DFT results

An O atom (of a hydroxyl; neighbours In at 2.10 Å (which has 5 O), In at 2.17 Å (5 O), In at 2.27 Å (6 O); H at 0.997 Å; 1.0 Å from the defect) at interstitial H (charge +1; as a hydroxyl; nearest metals In at 2.4 Å, In at 2.5 Å, Ga at 2.6 Å, In at 2.8 Å and In at 3.0 Å) in amorphous 2:1:1 indium-gallium-zinc oxide was studied in r2SCAN with half a core hole (remark: such values missed their lab check; a learned potential made the glass), where its defect-induced shift of the same atom's O K-edge onset equals 2.17 eV and its O K-edge absorption centroid shift relative to the same atom without the defect equals 1.51 eV. An O atom (of a hydroxyl; neighbours In at 2.13 Å (which has 6 O), In at 2.19 Å (5 O), In at 2.30 Å (6 O); H at 1.000 Å; 1.0 Å from the defect) at interstitial H (charge +1; as a hydroxyl; nearest metals Ga at 2.5 Å, In at 2.6 Å, In at 2.6 Å, In at 2.9 Å and In at 2.9 Å) in amorphous oxide of In and Ga in the atomic ratio 1:2 was studied in r2SCAN with a full core hole (remark: such values missed their lab check; a learned potential made the glass; includes a lasting rearrangement of the glass), where its defect-induced shift of the same atom's O K-edge onset equals 1.72 eV and its O K-edge absorption centroid shift relative to the same atom without the defect equals 1.38 eV.